First-principles data

Sc4NbP5 [No. 71] / SevenNet-l3i5 (machine-learned potential) (remark: without LO-TO splitting) / highest Γ-point phonon frequency: 327 cm^-1
HfZrW2C2N2 [No. 12] / SevenNet-0 (machine-learned potential) (remark: without LO-TO splitting) / highest Γ-point phonon frequency: 590 cm^-1
Co4PdCu [No. 8] / MACE-MPA-0 (machine-learned potential) (remark: without LO-TO splitting) / highest Γ-point phonon frequency: 245 cm^-1
PtNi3Ge4 [No. 6] / MACE-MPA-0 (machine-learned potential) (remark: without LO-TO splitting) / highest Γ-point phonon frequency: 256 cm^-1